| crystal | case | method | remark | quadrupole coupling C_Q of ¹¹⁵In [MHz] |
|---|---|---|---|---|
| amorphous phase of InGaZnO₄ (270 K/ps quench) | In atom (bonded to 5 O; to 6 O without the defect; 3.95 Å from the defect) at an O vacancy holding two H (charge +2; as one H on metal and a hydroxyl; the missing O was bonded to 1 In, 1 Ga and 2 Zn; nearest metals Ga at 1.8 Å, Zn at 2.1 Å, In at 2.3 Å, Zn at 2.5 Å and Zn at 3.3 Å) | HSE06 on r²SCAN geometries | such values missed their lab check, which had only other elements; a learned potential made the glass | -334 |